DFT results

Task: estimate the DFT (r2SCAN) result for Ba3O6Sb (R-3).
Answer: density of states within about 0.4 eV of the Fermi level 0.807 states/eV per atom

Task: estimate the hybrid DFT (HSE06) result for the (010) surface of MnOF2 (P21/c) (12.3 Å film).
Answer: ionization potential 7.14 eV